Calculated properties

Crystal, Symmetry, Case, Functional, Remark, Formation energy [eV/atom]
CSe2, P-3m1, -, HSE06, doubtful: it includes the strain energy of another functional's geometry, 1.61
VTe2 (vanadium ditelluride), "P-6m2, no. 187", FM state, optPBE-vdW, -, -0.29